First-principles data

According to DFT-LDA, In$_{3}$GaP$_{4}$ (P$\bar{4}$3m) (remark: doubtful: it includes the strain energy of another functional's geometry) has an alloy formation enthalpy from the F$\bar{4}$3m parent compounds InP and GaP of 16.61 meV per atom.